First-principles data

- zircon-type scandium arsenate [I41/amd], temperature: 300: r2SCAN phonon thermal conductivity κ_ph in the direction where it is highest, from the Boltzmann equation with r2SCAN at 300 K 11.73 W/(m·K), direction-averaged phonon thermal conductivity of the isotopically pure crystal at 300 K from the Boltzmann transport equation with r2SCAN 10.20 W/(m·K), four-phonon contribution to the total scattering rate of heat-carrying phonons at 300 K (BTE, r2SCAN) 7.0 %, cutoff MFP giving half of the total lattice thermal conductivity at 300 K by the BTE with the r2SCAN meta-GGA 25.0 nm, lattice thermal conductivity along the a axis at 300 K from the Boltzmann transport equation with r2SCAN 9.41 W/(m·K), r2SCAN lattice thermal conductivity κ_L in the b direction at 300 K from the phonon Boltzmann equation 9.41 W/(m·K)